Simulation summary

1. monoclinic Ba$_{3}$Sn$_{2}$P$_{4}$ [P2$_{1}$/c, monoclinic]: r²SCAN+rVV10 mean Bader basin volume (Ba) 28.5 Å³, mean Bader basin volume (Sn) 24.8 Å³, mean Bader basin volume (P) 35.6 Å³
2. MnO(SO4) [Pnma]: r²SCAN+U distance to the next valence band of its spin 0.00 eV
3. monoclinic In$_{2}$AlCrS$_{6}$ [C2/c, monoclinic]: HSE06 computed band gap 2.19 eV
4. monoclinic USb$_{2}$O$_{6}$ [C2/m, monoclinic]: r²SCAN+rVV10 electrons per atom (filled shells, Sb 5p) 1.5, band centre from the valence band top (filled shells, Sb 5p) -3.82 eV, electrons per atom (filled shells, O 2p) 4.7, band centre from the valence band top (filled shells, O 2p) -3.42 eV
5. orthorhombic Sc$_{6}$Ru$_{5}$Sb [Immm, orthorhombic], 121Sb Mössbauer spectroscopy: r²SCAN isomer shift against InSb (Sb) 1.57 mm/s, quadrupole coupling (Sb) 0.95 mm/s, field gradient Vzz (Sb) -2.17 ×10²¹ V/m², field gradient's asymmetry (Sb) 0.67
6. Cu6AgSn [P-6m2]: r²SCAN volume 13.4 Å³/atom
7. hexagonal Sc$_{3}$NiRu$_{2}$In$_{3}$ [P$\bar{6}$2m, hexagonal]: r²SCAN volume 18.2 Å³/atom
8. triclinic RuIrTe$_{6}$ [P$\bar{1}$, triclinic]: r²SCAN+rVV10 interband ε2 (3 eV) 22, interband ε2 (5 eV) 6.9
9. GdScO2 [R-3m]: r²SCAN shear modulus 56.7 GPa, Young's modulus 147 GPa, Poisson ratio 0.30, density 5.59 g/cm³, hydrostatic bulk modulus 116 GPa, universal anisotropy index 0.36
10. hexagonal lithium astatide [P6$_{3}$mc, hexagonal]: r²SCAN+SOC valence spin splitting 0.00 meV, conduction spin splitting 0.00 meV
11. tetragonal La$_{9}$Y$_{2}$Sc [P4/mmm, tetragonal]: r²SCAN log moment slope with log volume 2.09, hydrostatic bulk modulus 25.7 GPa
12. TiPdP [P-62m]: r²SCAN net moment 0.21 μB/atom
13. monoclinic LiBaBO$_{3}$ [P2$_{1}$/c, monoclinic]: r²SCAN gap slope with pressure 35.1 meV/GPa, computed gap slope with log volume -2.42 eV, computed least direct gap slope with log volume -2.42 eV, hydrostatic bulk modulus 69.0 GPa
14. orthorhombic HfNiAl$_{3}$ [Pnma, orthorhombic]: r²SCAN mean interband ε2 from 800 to 2500 nm 33
15. monoclinic CuCrHfS$_{4}$ [P2/m, monoclinic]: HSE06 computed least direct gap 1.10 eV, computed band gap with spin-orbit coupling 1.10 eV
16. rhombohedral La$_{6}$CoIr$_{2}$Pt [R3, rhombohedral]: r²SCAN shear modulus 17.0 GPa, Young's modulus 45.6 GPa, Poisson ratio 0.34, density 8.25 g/cm³, hydrostatic bulk modulus 48.6 GPa, universal anisotropy index 0.17